Calculated properties

| Formula | System | Functional | Remark | log10 k$_{ads}$→TS (k in s⁻¹) at 300 °C | log10 k$_{ads}$→TS (k in s⁻¹) at 400 °C |
|---|---|---|---|---|---|
| SiO$_{2}$(101) surface (α-cristobalite) bearing 4.9 OH/nm² as single silanols | reaction O-Si(OEt)3* + O3 → O-Si(OEt)2(OCHMe-OOOH)* (oxidant's insertion; following O-H* + Si(OEt)4 → O-Si(OEt)3* + EtOH; the grafted Si is bonded to one O of the surface), 1.63 nm² supercell | transition-state theory on HSE06-D3(BJ)//r²SCAN+rVV10 | not checked against measurements; one determinant describes ozone poorly | 7.3 | 7.9 |